Relaxed structures from a DFT study of interstitial Zn near the interface of amorphous HfO2 on amorphous InGaZn4O7

They can include metastable forms and reference structures, such as a clean host or a free molecule. Learned potentials proposed many of the starting structures, and made any amorphous part.

A periodic cell (Ga11Hf40In11O157Zn45, charge +2), relaxed in r2SCAN:
264
Lattice="11 0 0 0 11 0 0 0 26.5684" pbc="T T T"
O 4.367 8.562 0.092
O 2.908 6.393 0.647
O 10.906 7.095 0.6
In 1.465 2.538 0.838
O 9.673 9.487 0.933
O 6.71 8.957 0.968
Zn 0.063 10.814 1.115
Zn 7.302 7.113 1.17
O 1.852 9.972 1.181
O 6.143 5.552 1.351
Zn 2.832 8.338 1.412
Zn 5.869 1.785 1.487
O 1.173 4.47 1.453
O 5.158 10.965 1.55
In 7.933 10.496 1.636
O 10.828 1.579 2.04
Zn 4.385 5.993 1.99
Zn 3.285 0.045 2.079
Zn 10.13 7.907 2.226
O 7.765 1.436 2.341
O 2.599 1.842 2.449
O 5.384 3.247 2.624
Zn 5.48 9.132 2.575
O 8.879 4.126 2.682
Zn 6.91 4.37 2.724
Ga 9.265 2.361 2.796
O 8.385 7.255 2.822
O 4.155 7.793 2.848
Zn 1.425 5.166 3.195
O 3.402 5.406 3.608
O 7.002 9.944 3.616
Zn 0.955 1.838 3.717
In 3.7 3.201 3.747
O 0.087 6.507 3.662
O 10.247 9.177 3.918
O 3.942 10.567 3.955
In 9.027 5.703 4.139
Zn 5.737 0.247 4.374
O 1.687 3.518 4.425
O 9.934 1.876 4.528
Zn 8.183 8.697 4.495
O 7.084 4.871 4.643
Ga 3.565 7.027 4.614
O 2.158 8.358 4.56
Zn 10.125 10.942 4.723
Ga 0.38 7.952 4.782
O 4.992 2.051 5.04
O 1.255 0.299 5.085
Ga 2.721 10.03 5.157
Zn 6.338 3.352 5.469
O 8.261 7.194 5.691
O 5.035 7.384 5.669
Zn 1.039 4.686 5.909
O 10.046 4.957 5.869
Zn 9.549 3.068 6.112
Zn 6.508 6.145 6.089
O 8.878 10.378 6.098
O 2.38 6.099 6.245
O 5.993 10.84 6.377
Ga 1.173 1.345 6.64
O 0.085 7.933 6.589
O 7.754 2.415 6.729
Zn 5.363 8.974 6.716
Zn 4.668 1.294 6.777
Ga 7.676 0.499 6.919
O 0.456 2.991 6.926
O 5.349 4.51 6.875
O 3.29 9.488 6.867
In 9.465 6.562 7.326
O 2.845 1.126 7.394
Zn 10.184 9.567 7.357
Zn 3.705 5.298 7.461
Zn 1.991 7.668 7.541
O 0.103 0.29 7.717
O 7.644 5.508 7.976
O 6.354 8.33 8.322
In 6.597 3.648 8.401
O 5.242 2.019 8.502
Ga 2.678 10.458 8.455
O 7.721 0.265 8.737
Zn 0.652 3.875 8.712
O 10.695 5.559 8.726
O 9.398 8.388 8.747
O 3.497 6.897 8.837
O 1.484 9.083 8.848
O 2.615 4.148 8.865
Zn 3.332 2.364 9.189
Zn 4.647 8.356 9.414
Ga 0.268 0.918 9.45
Zn 5.801 0.537 9.587
In 6.747 6.45 9.592
O 4.238 10.26 9.556
O 2.075 0.785 9.831
O 10.713 2.591 9.841
In 7.706 9.335 9.783
O 5.361 4.89 10.022
In 10.93 8.928 10.277
Zn 8.311 1.373 10.401
O 7.394 3.125 10.402
In 3.314 5.492 10.422
O 10.137 10.881 10.411
Ga 10.282 5.894 10.453
O 6.075 7.998 10.835
O 8.437 6.114 10.883
O 4.087 2.134 11.033
O 0.529 7.104 11.067
O 6.954 10.998 11.094
Zn 5.606 3.368 11.356
In 3.412 0.016 11.481
O 8.938 8.859 11.494
Zn 8.421 4.266 11.654
O 10.426 4.55 11.736
Zn 10.789 2.628 11.795
O 1.668 9.793 11.848
O 2.292 4.609 12.065
O 3.754 6.88 12.095
Zn 2.112 7.941 12.052
Zn 9.337 10.629 12.229
O 9.101 1.623 12.297
Zn 2.775 2.682 12.394
Zn 8.313 7.368 12.531
Ga 5.202 7.97 12.54
O 4.757 9.762 12.544
Zn 6.404 10.806 12.938
Zn 0.585 5.524 13.016
O 1.02 1.798 13.06
O 5.197 4.044 13.163
O 3.769 0.975 13.443
O 6.556 7.058 13.443
Zn 1.037 10.814 13.439
O 8.208 4.133 13.596
Zn 3.533 5.168 13.567
O 1.405 7.219 13.701
O 6.558 1.628 13.784
Ga 8.279 2.295 13.857
O 9.557 6.69 13.891
O 10.228 10.023 13.851
Zn 6.508 5.113 14.035
O 3.007 3.249 14.347
Zn 10.743 8.162 14.292
O 7.203 9.63 14.311
O 10.982 4.35 14.618
Zn 4.111 10.338 14.575
Hf 4.847 2.303 14.671
O 4.542 8.335 14.704
Hf 1.169 2.806 14.947
O 2.119 9.984 14.874
O 9.264 1.505 15.187
Hf 2.613 7.784 15.306
Hf 9.309 5.29 15.359
O 3.181 5.875 15.388
Hf 8.78 10.375 15.391
Hf 6.558 7.902 15.516
O 7.316 5.95 15.659
O 4.788 0.749 16.025
O 5.201 3.828 16.04
O 0.689 7.957 16.094
O 8.519 8.39 16.15
O 0.815 1.334 16.183
O 8.252 3.774 16.262
O 10.357 10.034 16.58
O 7.604 0.411 16.694
O 1.965 3.614 16.697
Hf 1.373 10.333 16.777
O 5.336 6.532 17.012
O 5.919 9.108 17.027
Hf 3.568 4.836 17.14
O 2.972 8.818 17.056
O 9.874 6.049 17.159
Hf 8.814 2.071 17.263
Hf 6.687 4.708 17.422
Hf 10.164 8.072 17.437
Hf 5.817 0.1 17.677
O 10.316 3.457 17.97
O 2.141 0.687 18.134
Hf 1.093 2.474 18.174
Hf 4.487 7.965 18.158
O 10.11 0.895 18.44
O 7.344 2.871 18.397
O 3.018 6.325 18.423
O 4.997 4.314 18.551
O 0.621 9.288 18.558
O 7.733 5.856 18.815
O 4.676 9.897 18.946
O 8.843 8.607 18.984
O 2.471 3.784 19.079
O 7.327 0.321 19.168
O 5.01 1.499 19.192
Hf 9.662 5.098 19.21
O 0.286 6.823 19.421
Zn 0.873 0.115 19.469
Hf 9.064 10.595 19.704
O 5.608 7.43 19.841
Hf 4.224 3.18 20.081
Hf 1.885 5.565 20.121
Hf 7.663 7.555 20.284
O 0.823 1.837 20.393
O 8.793 3.637 20.411
O 0.204 4.414 20.396
Hf 0.997 8.542 20.423
Hf 7.253 2.069 20.492
Hf 4.356 10.96 20.576
O 2.341 10.277 20.663
O 2.673 7.492 20.839
O 9.025 1.175 20.967
O 9.056 6.34 21.002
O 10.79 10.191 20.97
O 5.896 3.5 21.118
O 3.414 1.638 21.317
O 3.435 4.821 21.302
O 8.267 9.499 21.336
O 6.132 0.519 21.467
Hf 10.3 2.768 21.458
Hf 4.681 7.359 21.709
O 4.715 9.421 21.88
Hf 1.7 0.711 22.08
O 6.717 7.916 22.172
O 10.969 7.966 22.154
O 1.258 5.812 22.37
O 5.675 5.865 22.65
O 7.573 2.454 22.721
Hf 6.593 9.985 22.688
O 1.471 2.976 22.789
Hf 10.014 6.052 22.778
O 10.825 1.036 22.933
Hf 9.931 9.846 22.897
Hf 6.385 4.044 23.091
O 10.179 4.006 23.073
Hf 2.686 4.441 23.176
O 1.586 9.722 23.15
O 3.623 7.415 23.445
Hf 1.599 7.645 23.488
O 8.148 5.423 23.588
O 8.267 10.781 23.609
O 4.472 3.435 23.653
O 8.941 8.043 23.716
O 2.348 0.94 23.98
Hf 7.046 7.078 24.153
O 5.665 0.599 24.296
O 6.119 8.913 24.51
Hf 7.662 1.437 24.636
Hf 0.415 2.357 24.55
O 10.967 6.711 24.592
O 2.395 5.679 24.777
O 10.688 9.708 24.832
Hf 4.044 1.848 24.946
Zn 9.049 4.053 24.893
O 9.472 2.053 25.075
O 7.087 3.485 25.058
Hf 1.819 10.345 25.228
O 5.584 6.043 25.266
O 2.053 8.307 25.362
O 2.302 3.004 25.479
Hf 3.887 7.069 25.498
O 10.906 4.1 25.664
Hf 9.827 8.103 25.726
O 3.656 0.015 25.882
O 8.123 7.091 25.954
O 0.761 0.915 26.107
Hf 5.55 10.149 26.107
O 7.259 0.362 26.344
Zn 5.879 4.363 26.365
Hf 1.03 5.639 26.372
O 4.972 2.624 26.495

A periodic cell (Ga11Hf40In11O157Zn45, charge +2), relaxed in r2SCAN:
264
Lattice="11 0 0 0 11 0 0 0 26.5684" pbc="T T T"
O 4.314 8.591 0.218
O 10.952 7.058 0.579
O 2.91 6.464 0.687
In 1.42 2.458 0.844
O 9.702 9.424 0.894
O 6.709 8.867 0.984
Zn 0.129 10.748 0.979
Zn 7.342 7.047 1.151
O 6.139 5.533 1.339
Zn 5.866 1.717 1.497
O 1.294 4.426 1.491
Zn 2.794 8.334 1.534
O 1.8 9.931 1.52
O 5.126 10.938 1.533
In 7.97 10.384 1.658
O 10.807 1.519 1.988
Zn 4.394 5.987 1.997
Zn 3.277 0.015 2.16
Zn 10.187 7.883 2.21
O 7.77 1.371 2.285
O 5.287 3.248 2.438
O 2.583 1.813 2.477
Zn 5.487 9.077 2.56
O 8.848 4.068 2.651
Zn 6.867 4.305 2.688
Ga 9.26 2.306 2.764
O 8.433 7.219 2.792
O 4.178 7.753 2.917
Zn 1.451 5.133 3.237
O 3.431 5.367 3.63
O 7.017 9.901 3.611
Zn 0.949 1.803 3.698
In 3.7 3.176 3.719
O 0.105 6.474 3.658
O 10.236 9.137 3.924
O 3.977 10.548 4.008
In 9.026 5.658 4.104
Zn 5.771 0.212 4.375
O 9.942 1.846 4.497
O 1.691 3.478 4.451
Zn 8.21 8.655 4.478
O 7.058 4.858 4.586
Ga 3.574 6.992 4.645
O 2.163 8.329 4.58
Zn 10.148 10.909 4.713
Ga 0.385 7.923 4.779
O 5.042 2.054 4.98
O 1.252 0.273 5.085
Ga 2.717 10.005 5.161
Zn 6.37 3.349 5.479
O 8.264 7.155 5.67
O 5.028 7.358 5.721
O 10.044 4.935 5.847
Zn 1.044 4.665 5.913
Zn 9.566 3.044 6.09
Zn 6.516 6.131 6.065
O 8.892 10.373 6.095
O 2.38 6.083 6.246
O 6.001 10.845 6.376
Ga 1.183 1.345 6.623
O 0.087 7.919 6.589
Zn 4.674 1.314 6.733
O 7.769 2.412 6.711
Zn 5.362 8.979 6.707
Ga 7.691 0.497 6.906
O 0.449 2.98 6.936
O 5.357 4.499 6.86
O 3.283 9.474 6.877
In 9.472 6.549 7.31
O 2.86 1.132 7.368
Zn 10.197 9.562 7.355
Zn 3.722 5.304 7.456
Zn 1.995 7.669 7.541
O 0.121 0.286 7.708
O 7.649 5.505 7.96
O 6.364 8.347 8.311
In 6.596 3.656 8.397
Ga 2.673 10.463 8.444
O 5.241 2.027 8.475
O 7.729 0.284 8.723
Zn 0.656 3.887 8.713
O 10.699 5.571 8.728
O 9.4 8.387 8.742
O 3.502 6.905 8.825
O 2.617 4.161 8.858
O 1.485 9.082 8.858
Zn 3.33 2.373 9.168
Ga 0.265 0.936 9.434
Zn 4.646 8.371 9.391
O 4.233 10.27 9.546
Zn 5.793 0.542 9.555
In 6.749 6.47 9.561
O 2.073 0.791 9.806
In 7.714 9.357 9.766
O 10.731 2.608 9.853
O 5.359 4.912 9.995
In 10.926 8.938 10.273
Zn 8.302 1.394 10.385
O 7.388 3.146 10.393
In 3.311 5.506 10.416
O 10.133 10.892 10.382
Ga 10.28 5.915 10.454
O 6.083 8.019 10.813
O 8.429 6.139 10.867
O 4.061 2.161 11.017
O 6.94 0.023 11.067
O 0.53 7.12 11.086
Zn 5.591 3.382 11.328
In 3.393 0.044 11.465
O 8.934 8.891 11.484
Zn 8.415 4.293 11.634
O 10.419 4.575 11.742
Zn 10.819 2.658 11.808
O 1.652 9.841 11.885
O 2.289 4.632 12.074
O 3.737 6.913 12.07
Zn 2.109 7.99 12.071
Zn 9.36 10.665 12.199
O 9.109 1.661 12.264
Zn 2.784 2.709 12.433
Zn 8.264 7.405 12.5
Ga 5.19 8.002 12.49
O 4.724 9.781 12.529
Zn 6.369 10.843 12.899
Zn 0.613 5.566 12.999
O 1.029 1.842 13.104
O 5.161 4.071 13.112
O 3.784 1.018 13.419
O 6.51 7.086 13.426
Zn 1.068 10.864 13.51
O 8.189 4.181 13.587
Zn 3.528 5.215 13.557
O 6.57 1.672 13.74
O 1.407 7.278 13.732
Ga 8.289 2.337 13.816
O 9.558 6.763 13.828
O 10.226 10.09 13.838
Zn 6.443 5.119 14.054
Zn 10.742 8.231 14.251
O 7.164 9.681 14.264
O 3.009 3.278 14.415
O -0.001 4.395 14.613
Zn 4.1 10.401 14.599
Hf 4.866 2.321 14.659
O 4.514 8.409 14.745
Hf 1.167 2.84 15.016
O 2.138 10.073 14.967
O 9.312 1.602 15.146
Hf 9.298 5.344 15.25
Hf 8.745 10.469 15.316
O 3.171 5.948 15.353
Hf 2.6 7.886 15.351
Hf 6.53 7.948 15.483
O 7.321 6.002 15.615
O 5.268 3.908 15.921
O 4.8 0.793 16.029
O 0.677 8.155 16.084
O 8.486 8.487 16.064
O 0.809 1.352 16.242
O 8.32 3.858 16.304
O 7.537 0.577 16.543
O 10.256 10.19 16.592
O 1.92 3.618 16.786
Hf 1.357 10.411 16.933
Hf 3.538 4.842 17.04
O 9.944 6.195 16.991
O 5.361 6.567 17.003
O 5.908 9.131 17.013
Hf 8.782 2.106 17.23
O 2.925 8.838 17.169
Hf 10.11 8.247 17.34
Hf 6.694 4.78 17.384
Hf 5.858 0.086 17.66
O 2.22 0.681 18.208
Hf 4.481 7.956 18.19
Hf 1.095 2.283 18.281
O 10.222 3.628 18.326
O 3.039 6.291 18.342
O 10.16 1.126 18.377
O 4.956 4.241 18.424
O 7.405 2.941 18.463
O 0.345 9.503 18.639
O 7.794 5.898 18.655
O 8.811 8.672 18.899
O 7.524 0.272 18.995
Hf 9.781 5.538 18.972
O 4.757 9.888 18.982
O 5.166 1.488 19.212
O 2.34 3.806 19.211
O 0.349 6.952 19.238
Hf 9.382 10.603 19.583
O 5.66 7.439 19.836
Hf 4.166 3.224 20.02
Hf 1.917 5.658 20.11
Hf 7.111 1.942 20.289
O 0.755 1.97 20.348
Zn 10.106 2.96 20.272
Hf 7.684 7.737 20.316
Hf 1.056 8.758 20.391
O 10.97 4.787 20.566
O 2.758 7.594 20.627
O 2.411 10.274 20.593
Hf 4.375 10.944 20.587
O 9.015 6.386 20.815
O 8.999 1.207 20.855
O 5.87 3.425 21.044
O 3.374 1.658 21.146
O 3.627 5.014 21.122
O 10.86 10.341 21.063
O 8.415 3.511 21.343
O 8.37 9.505 21.265
O 6.207 0.431 21.416
Hf 1.555 0.75 21.69
Hf 4.701 7.443 21.678
O 10.885 7.878 22.046
O 4.731 9.453 21.966
O 6.731 7.946 22.186
Hf 10.228 5.673 22.337
O 1.42 5.866 22.278
O 5.624 5.843 22.689
Hf 9.184 2.027 22.762
Hf 6.744 4.165 22.762
Hf 6.688 10.025 22.805
Hf 9.979 9.758 22.927
O 1.48 9.622 22.972
O 10.982 1.016 23.076
O 7.214 2.222 23.114
O 2.013 3.359 23.107
O 10.357 3.745 23.204
Hf 3.282 4.824 23.162
O 8.303 5.58 23.269
O 3.514 7.168 23.325
O 8.43 0.039 23.391
Hf 1.462 7.591 23.462
O 2.457 0.945 23.673
O 4.77 3.481 23.668
O 8.716 8.401 23.903
Hf 7.085 7.04 24.162
O 5.745 0.427 24.3
Hf 0.785 2.523 24.412
O 10.913 6.646 24.504
O 5.979 8.796 24.531
Hf 4.057 1.833 24.729
O 10.787 9.607 24.828
O 9.297 2.08 24.881
O 2.47 5.64 24.893
Hf 1.824 10.409 24.922
Hf 7.301 1.689 25.093
O 7.371 3.892 25.054
Zn 9.272 4.142 25.082
O 2.162 8.407 25.224
O 5.534 6.133 25.281
Hf 3.862 7.18 25.503
O 2.583 2.809 25.694
Hf 9.822 8.044 25.701
O 3.634 10.998 25.734
O 0.093 3.958 25.775
O 8.181 6.896 25.93
O 0.809 0.889 25.972
Hf 5.503 10.091 26.119
O 5.559 2.402 26.163
Zn 5.979 4.462 26.266
O 7.317 0.144 26.361
Hf 1.124 5.614 26.448

A periodic cell (Ga11Hf40In11O157Zn45), relaxed in r2SCAN:
264
Lattice="11 0 0 0 11 0 0 0 26.5684" pbc="T T T"
O 4.391 8.533 0.033
O 2.934 6.337 0.614
O 10.906 7.075 0.576
In 1.492 2.522 0.878
O 9.696 9.477 0.896
O 6.714 8.96 0.974
O 1.896 9.947 1.111
Zn 7.318 7.118 1.177
Zn 0.092 10.791 1.165
O 6.165 5.555 1.314
O 1.141 4.463 1.433
Zn 2.89 8.318 1.415
Zn 5.859 1.783 1.523
O 5.165 10.962 1.518
In 7.961 10.486 1.649
O 10.838 1.57 2.032
Zn 4.412 5.949 2.002
Zn 3.307 0.026 2.106
Zn 10.142 7.888 2.228
O 7.766 1.446 2.302
O 2.62 1.816 2.468
O 5.335 3.296 2.556
Zn 5.505 9.124 2.63
O 8.876 4.129 2.662
Zn 6.905 4.359 2.72
Ga 9.266 2.365 2.798
O 8.393 7.258 2.802
O 4.182 7.77 2.813
Zn 1.413 5.167 3.184
O 3.395 5.402 3.588
O 0.088 6.526 3.628
O 7.029 9.957 3.61
Zn 0.952 1.838 3.735
In 3.709 3.209 3.783
O 10.269 9.193 3.884
O 3.989 10.528 3.943
In 9.02 5.712 4.136
Zn 5.772 0.264 4.391
O 1.67 3.535 4.391
O 9.937 1.879 4.519
O 2.177 8.365 4.509
O 7.071 4.884 4.618
Ga 3.556 7.001 4.634
Zn 8.216 8.752 4.561
Zn 10.152 10.946 4.736
Ga 0.399 7.966 4.76
O 5.029 2.06 5.021
O 1.279 0.296 5.073
Ga 2.746 10.022 5.153
Zn 6.38 3.361 5.503
O 5.064 7.403 5.615
O 8.273 7.199 5.681
Zn 1.054 4.703 5.894
O 10.06 4.971 5.855
Zn 9.575 3.077 6.123
Zn 6.515 6.154 6.092
O 8.884 10.339 6.081
O 2.417 6.113 6.207
O 6.007 10.844 6.373
Ga 1.198 1.358 6.629
O 0.116 7.942 6.569
O 7.782 2.409 6.722
Zn 5.372 8.972 6.701
Zn 4.696 1.316 6.778
Ga 7.699 0.492 6.911
O 0.488 3.012 6.908
O 5.367 4.522 6.882
O 3.298 9.474 6.863
In 9.484 6.576 7.323
O 2.867 1.12 7.381
Zn 10.226 9.57 7.366
Zn 3.707 5.287 7.469
Zn 2.002 7.684 7.539
O 0.085 0.325 7.685
O 7.675 5.511 7.963
O 6.368 8.333 8.301
In 6.633 3.643 8.406
O 5.245 2.032 8.51
Ga 2.691 10.473 8.452
O 7.725 0.27 8.73
Zn 0.655 3.902 8.696
O 10.747 5.613 8.727
O 3.487 6.916 8.817
O 9.433 8.403 8.758
O 1.473 9.119 8.834
O 2.62 4.161 8.874
Zn 3.344 2.379 9.194
Ga 0.258 0.951 9.421
Zn 4.655 8.371 9.374
Zn 5.798 0.539 9.588
In 6.75 6.458 9.568
O 4.227 10.268 9.581
O 2.064 0.811 9.82
O 10.647 2.618 9.773
In 7.729 9.343 9.772
O 5.357 4.918 10.062
In 10.961 8.969 10.3
Zn 8.318 1.384 10.388
O 7.394 3.134 10.432
In 3.308 5.535 10.425
Ga 10.299 5.949 10.447
O 10.134 10.919 10.403
O 6.069 8.024 10.811
O 8.446 6.153 10.879
O 4.096 2.13 11.05
O 6.956 0.012 11.094
O 0.537 7.143 11.119
Zn 5.599 3.384 11.362
In 3.381 0.021 11.496
O 8.956 8.891 11.512
Zn 8.431 4.298 11.626
Zn 10.761 2.659 11.717
O 10.426 4.585 11.713
O 1.631 9.824 11.908
O 2.302 4.645 12.084
Zn 2.095 7.971 12.148
O 3.742 6.895 12.15
Zn 9.377 10.656 12.232
O 9.103 1.632 12.32
Zn 2.756 2.725 12.338
Zn 8.331 7.387 12.52
Ga 5.213 7.972 12.486
O 4.744 9.755 12.598
O 1.044 1.893 12.903
Zn 6.408 10.819 12.92
Zn 0.612 5.469 13.014
O 5.191 4.03 13.216
O 6.565 7.091 13.421
O 3.762 0.97 13.471
Zn 1.059 10.903 13.545
O 8.215 4.16 13.586
Zn 3.531 5.173 13.592
O 6.57 1.631 13.827
O 1.394 7.142 13.774
Ga 8.285 2.323 13.858
O 9.517 6.703 13.942
O 10.209 10.016 13.888
Zn 6.523 5.154 13.964
Zn 10.75 8.156 14.236
O 7.154 9.66 14.333
O 2.978 3.251 14.38
O 10.938 4.309 14.602
Zn 4.125 10.286 14.558
Hf 4.821 2.27 14.66
O 4.542 8.245 14.788
O 2.224 9.743 14.791
Hf 1.152 2.741 14.9
O 9.287 1.573 15.222
Hf 9.29 5.258 15.344
O 0.985 0.868 15.415
Hf 2.617 7.728 15.372
Hf 8.748 10.428 15.359
O 3.13 5.782 15.461
Hf 6.522 7.904 15.505
O 7.291 5.965 15.63
O 4.761 0.716 16.043
O 5.105 3.767 16.119
O 0.641 8.113 16.105
O 8.487 8.454 16.138
O 8.117 3.786 16.24
O 7.534 0.485 16.626
Hf 1.304 10.283 16.617
O 1.779 3.421 16.749
O 10.239 10.156 16.693
O 5.393 6.575 17.036
O 5.909 9.123 17.047
Hf 3.45 4.64 17.13
O 9.84 6.123 17.134
O 2.926 8.79 17.134
Hf 8.698 2.115 17.268
Hf 6.615 4.767 17.404
Hf 10.067 8.141 17.396
Hf 5.813 0.1 17.662
O 10.196 3.604 17.82
O 1.831 0.866 17.853
Hf 4.485 7.961 18.161
O 7.29 2.947 18.446
O 2.99 6.244 18.365
O 10.12 1.154 18.466
Hf 0.848 2.632 18.462
O 4.962 4.351 18.577
O 0.506 9.33 18.616
O 7.734 5.882 18.816
O 8.818 8.652 18.984
O 4.686 9.899 18.968
O 7.46 0.382 19.11
O 2.54 3.745 19.052
O 5.014 1.477 19.184
Hf 9.649 5.153 19.163
Zn 1.187 0.067 19.401
O 0.295 6.772 19.475
Hf 9.215 10.648 19.662
O 5.626 7.45 19.84
Hf 4.268 3.168 20.077
O 0.307 4.213 20.121
Hf 1.943 5.553 20.053
Hf 7.674 7.584 20.277
O 0.867 1.733 20.449
O 8.863 3.632 20.397
Hf 1.003 8.511 20.414
Hf 7.323 2.091 20.486
O 2.42 10.222 20.639
Hf 4.425 10.961 20.603
O 2.73 7.481 20.75
O 9.081 1.163 21.002
O 9.084 6.358 20.975
O 10.892 10.226 21.001
O 5.929 3.487 21.119
O 3.431 1.598 21.341
O 3.434 4.784 21.284
O 8.342 9.53 21.319
O 6.215 0.511 21.43
Hf 10.338 2.751 21.486
Hf 4.705 7.388 21.703
O 4.751 9.441 21.923
Hf 1.717 0.624 22.104
O 6.753 7.942 22.158
O 10.994 7.997 22.157
O 1.241 5.808 22.295
O 5.703 5.873 22.583
O 7.607 2.483 22.715
Hf 6.65 10 22.69
O 1.431 2.966 22.792
Hf 9.987 6.114 22.784
Hf 9.941 9.873 22.871
O 10.849 0.993 22.959
O 10.158 4.084 22.975
Hf 6.39 4.058 23.092
Hf 2.658 4.432 23.136
O 1.724 9.689 23.158
O 3.627 7.377 23.424
Hf 1.606 7.63 23.497
O 4.462 3.446 23.635
O 8.141 5.437 23.579
O 8.299 10.798 23.618
O 8.954 8.036 23.695
O 2.321 0.943 24.008
Hf 7.058 7.092 24.154
O 5.702 0.611 24.252
O 6.166 8.928 24.495
Hf 0.471 2.283 24.592
O 10.973 6.704 24.58
Hf 7.669 1.447 24.654
O 2.381 5.657 24.733
Zn 9.097 4.04 24.827
O 10.745 9.67 24.782
Hf 4.066 1.844 24.928
O 9.504 2.049 25.045
O 7.126 3.493 25.046
O 5.6 6.005 25.208
Hf 1.869 10.305 25.276
O 2.06 8.254 25.372
O 2.339 2.974 25.523
Hf 3.897 7.017 25.487
O 10.949 4.084 25.589
Hf 9.843 8.111 25.726
O 3.704 10.995 25.836
O 8.127 7.113 25.94
O 0.784 0.872 26.126
Hf 5.585 10.134 26.118
O 7.307 0.328 26.319
O 5.041 2.584 26.449
Zn 5.924 4.343 26.374
Hf 1.039 5.623 26.36
